Computed values

Within transition-state theory on rev-vdW-DF2//r²SCAN+rVV10, (cyclopentadienyl)indium adsorbed on a-SiO2 (4.1 OH/nm²) (1.45 nm² supercell) (remark: not checked against measurements; one patch of a glass that a learned potential made; the reference surface relaxed to a lower form; the slab has a lower form) is found to have an Arrhenius desorption activation energy of the intact molecule at 250 °C of 0.68 eV, a base-10 logarithm of the rate constant for desorption of the intact molecule in s⁻¹ at 150 °C of 7.8, a base-10 logarithm of the rate constant for desorption of the intact molecule in s⁻¹ at 250 °C of 9.4, a base-10 logarithm of the rate constant for desorption of the intact molecule in s⁻¹ at 350 °C of 10.4 and a base-10 logarithm of the rate constant for desorption of the intact molecule in s⁻¹ at 450 °C of 11.1.